We ran MACE-MPA-0 (machine-learned potential) on Mo₄Rh₈Co₃Ni [#8] (+2% biaxial strain in the (010) plane) and found that its E(ε) − E(0) is 16.38 meV per atom and its ⟨σ∥⟩ (tension positive) is 9.135 GPa.

When Mg₂TaN₃ [#15] (+1.5% uniaxial strain along [010], other dimensions held) is calculated with MACE-MPA-0 (machine-learned potential), the E(ε) − E(0) is 1.301 meV per atom and the σ_uniaxial (tensile > 0) is 2.238 GPa.

We ran PET-MAD-S 1.6 (machine-learned potential) on orthorhombic ZnGeN₂ [#33] (+2% uniaxial strain along [001], other dimensions held) and found that its E(ε) − E(0) is 5.136 meV per atom and its σ_uniaxial (tensile > 0) is 7.211 GPa.

We ran DFT (PBEsol) on BaSrAg₂Au₂Sn₂Se₈ [#3] (-1% biaxial strain in the (001) plane) and found that its E(ε) − E(0) is 0.561 meV per atom and its ⟨σ∥⟩ (tension positive) is -0.325 GPa.

When Ga₄P₂AsSb [#156] (-1.5% biaxial strain in the (0001) plane) is calculated with DFT (PBEsol), the E(ε) − E(0) is 5.646 meV per atom and the ⟨σ∥⟩ (tension positive) is -2.585 GPa.

We ran SevenNet-l3i5 (machine-learned potential) on VZrCN [#160] (+0.5% uniaxial strain along [0001]) and found that its E(ε) − E(0) is 0.303 meV per atom and its σ_uniaxial (tensile > 0) is 1.833 GPa.

When MnAlB [#12] (+3.6% biaxial strain in the (001) plane, other dimensions held) is calculated with r2SCAN meta-GGA, the E(ε) − E(0) is 36.25 meV per atom and the ⟨σ∥⟩ (tension positive) is 14.30 GPa.

When YLu₂Sc₃Pd₆ [#71] (-1% uniaxial strain along [001]) is calculated with PET-OMat-S (machine-learned potential), the E(ε) − E(0) is 0.491 meV per atom and the σ_uniaxial (tensile > 0) is -0.812 GPa.

We ran MACE-MPA-0 (machine-learned potential) on RbKMoCl4Br2 [C2] (-1.2% uniaxial strain along [001]) and found that its E(ε) − E(0) is 0.205 meV per atom and its σ_uniaxial (tensile > 0) is -0.167 GPa.

We ran SevenNet-0+D3(BJ) (machine-learned potential) on BaSrZr₂O₆ [#38] (-2% biaxial strain in the (100) plane) and found that its E(ε) − E(0) is 13.28 meV per atom and its ⟨σ∥⟩ (tension positive) is -7.516 GPa.

We ran DFT-LDA on Li₂PtH₆ [#225] (+2% uniaxial strain along [110]) and found that its E(ε) − E(0) is 0.542 meV per atom and its σ_uniaxial (tensile > 0) is 1.312 GPa.

We ran PET-OMat-S (machine-learned potential) on NbAs [#109] (-2.25% uniaxial strain along [110], other dimensions held) and found that its E(ε) − E(0) is 10.86 meV per atom and its σ_uniaxial (tensile > 0) is -8.877 GPa.

We ran PET-OMAD-S (machine-learned potential) on Nb₃Ir [#223] (+0.5% uniaxial strain along [111]) and found that its E(ε) − E(0) is 0.282 meV per atom and its σ_uniaxial (tensile > 0) is 1.014 GPa.

We ran BKS (force field) on moganite (SiO₂) (+3% shear strain between [010] and [001]) (remark: doubtful) and found that its E(ε) − E(0) is 0.830 meV per atom and its shear stress component is 0.729 GPa.

When Ba₂ZrS₂Te₂ [#139] (+1.5% uniaxial strain along [001]) is calculated with mBEEF, the E(ε) − E(0) is 1.082 meV per atom and the σ_uniaxial (tensile > 0) is 0.801 GPa.

When Hf₃ZrSb₂As₂ [#164] (-1.5% biaxial strain in the (10-10) plane) is calculated with DFT (PBEsol), the E(ε) − E(0) is 5.409 meV per atom and the ⟨σ∥⟩ (tension positive) is -2.703 GPa.